First-principles data

With DFT (r2SCAN), we obtain for an O atom (bonded to 2 In and 2 Zn; 3.14 Å from the defect) at an O vacancy holding two H (charge +2; as one H on metal and a hydroxyl; the missing O was bonded to 3 Zn; nearest metals Zn at 1.8 Å, Zn at 2.2 Å, Zn at 2.5 Å, Zn at 3.2 Å and In at 3.7 Å) in a-InGaZnO₄ cooled at a rate of 270 × 10¹² K/s (remark: not checked against measurements; a learned potential made the glass; without the cell's charged background, about 0.2 eV higher per unit of positive charge; with the core hole its sign may differ) an initial-state O 1s binding-energy shift (relative to its element's mean in the defect-free film) of 0.18 eV and an initial-state O 1s binding-energy shift (relative to the same atom without the defect) of 0.00 eV.